Calculations on Y2Ru3Au in R-3m with BEEF-vdW yield a cell volume per atom of 18.8 Å^3/atom. Calculations on La2SbTe in #67 with r²SCAN yield a ΔEf of -1.73 eV atom⁻¹.